We ran r2SCAN+D3(BJ) on CsCaBr3 (caesium calcium bromide) (P6_3/mmc) (remark: doubtful: it includes the strain energy of another functional's geometry) and found that its formation energy is -2.41 eV per atom.
When WGeSi (I4mm) is calculated with optB88-vdW (remark: doubtful: it includes the strain energy of another functional's geometry), the formation energy is 0.14 eV per atom.
When SrZrO2 (R3m) is calculated with GGA-PBE (remark: doubtful: it includes the strain energy of another functional's geometry), the formation energy is -2.49 eV per atom.
When SiS2-type beryllium bromide is calculated with PBE+D3(BJ), the formation energy is -1.18 eV per atom. When it is measured, the formation enthalpy is -88.4 kcal/mol (298 K).